HSE06 ΔSCF predicts that a Si atom (bonded to 4 Si at 2.35 to 2.37 Å; 5.6 Å from the defect's centre; 8.6 Å into the Si from the other interface) at interstitial H (charge -1; 7.4 Å into the Si from the interface) in a stack of Al2O3 on Si(001) (remark: atoms' shifts narrowly missed their lab check; one small model of the interface; the frozen core made Si's shifts 12% too large in test molecules) has a defect-induced shift in the Si 2p binding energy of the same atom of -0.35 eV.
PBEsol ΔSCF on HSE06 geometries predicts that a Si atom (bonded to 1 S at 2.13 Å and 3 Si at 2.31 to 2.34 Å; bonded to the added S; 1.3 Å into the Si from the interface) at a Si dangling bond (backed by three Si, a model of the Pb1 centre) with added SH (charge 0; 0.4 Å into the Si from the interface) in a stack of Si4O5N2 on Si(001) (remark: atoms' shifts narrowly missed their lab check; one small model of the interface; the frozen core made Si's shifts 12% too large in test molecules) has a Si 2p core-level binding-energy shift ΔEB from the average peak position inside the pristine silicon of 0.18 eV, a ΔE_init(Si 2p) relative to the mean binding energy inside the defect-free Si of -0.06 eV and a final-state shift ΔEFS(Si 2p) from the mean line inside defect-free Si of 0.24 eV.
r2SCAN ΔSCF on HSE06 geometries predicts that a Si atom (bonded to 1 O at 1.64 Å and 3 Si at 2.34 to 2.38 Å; 3.2 Å from the defect's centre; 1.0 Å into the Si from the interface) at interstitial H (charge +1; 1.7 Å into the Si from the interface) in a stack of (110)Si/SiO2 structure (remark: atoms' shifts narrowly missed their lab check; one small model of the interface; the frozen core made Si's shifts 12% too large in test molecules) has a defect-induced shift in the Si 2p binding energy of the same atom of 0.62 eV.
HSE06 ΔSCF gives a Si atom (bonded to 3 O at 1.61 to 1.66 Å and 1 Si at 2.50 Å; 1.2 Å from the defect's centre; 2.5 Å into the amorphous SiO2 from the Si0.5Ge0.5/SiO2 interface at the channel's upper face) at an O vacancy (charge 0; 2.3 Å into the amorphous SiO2 from the Si0.5Ge0.5/SiO2 interface at the channel's upper face) in a stack of Si0.5Ge0.5(001) channel strained to Si with HfO2/SiO2 as gate dielectric (remark: atoms' shifts narrowly missed their lab check; one small model of the interface; the alloy is an ordered stand-in; the frozen core made Si's shifts 12% too large in test molecules; includes this model's interface dipole) a Si 2p core-level shift (CLS) from the mean binding energy inside the Si0.5Ge0.5 in the absence of the defect of 3.00 eV.
r2SCAN ΔSCF on HSE06 geometries predicts that a Si atom (bonded to 3 C at 1.85 to 1.88 Å; 2.0 Å from the defect's centre; 3.2 Å into the 4H-SiC from the interface at the Si face (0001) of 4H-SiC) at a C vacancy (charge +2; 3.8 Å into the 4H-SiC from the interface at the Si face (0001) of 4H-SiC) in a stack of 4H-SiC slab with SiO2-covered polar surfaces (remark: atoms' shifts narrowly missed their lab check; one small model of the interface; the frozen core made Si's shifts 12% too large in test molecules) has a Si 2p binding energy shift with respect to the average in the interior of defect-free 4H-SiC of 1.02 eV.
HSE06 ΔSCF on r2SCAN geometries gives a scandium substitutional on silicon next to a chlorine substitutional on carbon in 4H-carborundum (P63mc) (4H polytype, charge 0, on the C site with 4 Si at 1.89 Å and the Si site with 4 C at 1.88 to 1.89 Å, atom: Si with 3 C at 1.85 Å and 2 Si at 2.43 to 2.45 Å, 2.7 Å from the defect) (remark: such values missed their lab check; the frozen core may make Si's shifts 10 to 20% too large) a Si 2p core-level shift relative to the same site in the perfect crystal of -1.44 eV and a Si 2p BE shift referenced to the mean over Si sites in the pristine host of -1.42 eV.
PBEsol ΔSCF on r2SCAN geometries predicts that Sc on Hf's site next to Si on Hf's site in monoclinic HfO2 (P21/c) (charge -1, atom: Si with 4 O at 1.63 to 1.72 Å, part of the defect) (remark: such values missed their lab check; the frozen core may make Si's shifts 10 to 20% too large) has a Si 2p core-level shift with respect to Si_Hf in the 0 charge state of -0.35 eV.
r2SCAN ΔSCF gives Te on Si's site next to Te on Si's site in diamond cubic Si (Fd-3m) (charge +2, atom: Si with 3 Si at 2.33 to 2.35 Å and 1 Te at 2.58 Å, 2.6 Å from the defect) (remark: such values missed their lab check; one k-point can split like atoms by about 0.3 eV; the frozen core may make Si's shifts 10 to 20% too large) a Si 2p core-level shift relative to the perfect crystal of 1.06 eV, an initial-state component of the silicon 2p XPS chemical shift, referenced to the defect-free host of 1.11 eV and a final-state term of the Si 2p CLS (referenced to the defect-free bulk) of -0.05 eV.